Calculated properties

PBEsol+DMFT predicts that Bi2Ni3Se2 (space group I2_13, No. 199) has a max. long-lived d moment (PM state) of 0.026 μ_B and a max. instantaneous d moment of 0.976 μ_B. PBEsol+DMFT predicts that a Sr substitutional on La (Sr_La) in FeLa2NaO6 (space group R-3, No. 148) (1/6 substitution) has a max. long-lived d moment (PM state) of 2.825 μ_B and a max. instantaneous d moment of 3.099 μ_B. PBEsol+DMFT predicts that iron(II) carbodiimide (space group P6_3/mmc, No. 194) (remark: not the ground state) has a max. long-lived d moment (PM state) of 3.702 μ_B and a max. instantaneous d moment of 3.748 μ_B. PBEsol+DMFT gives H substituting for O (next to 2 As and 1 Ru) in RuAsO4 (space group I41md) (1 in 16) a max. long-lived d moment (PM state) of 0.842 μ_B and a max. instantaneous d moment of 1.556 μ_B. PBEsol+DMFT gives a Ga substitutional on Mn (Ga_Mn) in MnK6Te4 (space group P6_3mc, No. 186) (1/4 substitution) a max. long-lived d moment (PM state) of 4.818 μ_B and a max. instantaneous d moment of 4.837 μ_B. PBEsol+DMFT predicts that V substituting for Mo (next to 1 S, 2 Se and 3 Te) in Mo3S2SeTe3 (space group Cm) (1 in 15) has a max. long-lived d moment (PM state) of 0.158 μ_B and a max. instantaneous d moment of 1.837 μ_B. PBEsol+DMFT predicts that CoPd2Cs2S4 (space group Fmmm, No. 69) has a max. long-lived d moment (PM state) of 1.142 μ_B and a max. instantaneous d moment of 1.556 μ_B. PBEsol+DMFT gives a (11-20) slab of AlMn4C2As (space group P-6m2, No. 187) (film thickness 7.3 Å) a max. long-lived d moment (PM state) of 2.164 μ_B and a max. instantaneous d moment of 2.723 μ_B.